Computed values

At the LDA level, a S-for-O substitution (SO) (4-fold site) in zinc metagermanate (Pnma, no. 62) (sublattice concentration 1/24) (remark: doubtful: it includes the strain energy of another functional's geometry) shows a substitution energy of 3.98 eV.
At the HSE level, an Ir-for-Zr substitution (IrZr) in Ruddlesden-Popper Ba2ZrO4 (I4/mmm, no. 139) (sublattice concentration 1/5) (remark: doubtful: it includes the strain energy of another functional's geometry) shows a substitution energy of 8.39 eV.
At the AM05 level, Hg substituting for Al in AgCd2AlS4 (I-42m) (1 in 4) (remark: doubtful: it includes the strain energy of another functional's geometry) shows a substitution energy of 3.31 eV.
At the HSE level, a Sn-for-In substitution (SnIn) (site 2 of 2) in BaIrIn2 (R3m, no. 160) (sublattice concentration 1/16) shows a substitution energy of -0.42 eV.
According to MACE-MPA-0 (machine-learned potential), a Sn-for-Sb substitution (SnSb) in Hf5GaSb3 (P63/mcm, no. 193) (sublattice concentration 1/12) has a substitution energy of 0.17 eV.
At the LDA level, In substituting for Pb in Rb2CdPb (Cmcm) (1 in 8) (remark: doubtful: it includes the strain energy of another functional's geometry) shows a substitution energy of 0.66 eV.
According to HSE, a Pb-for-Sn substitution (PbSn) in cadmium orthostannate (Pbam, no. 55) (sublattice concentration 1/4) has a substitution energy of 2.77 eV.
According to r2SCAN+rVV10, Pt substituting for Au (next to 9 Au, 1 La and 4 Zn) in LaAu7Zn5 (C2) (1 in 14) (remark: doubtful: it includes the strain energy of another functional's geometry) has a substitution energy of -0.31 eV.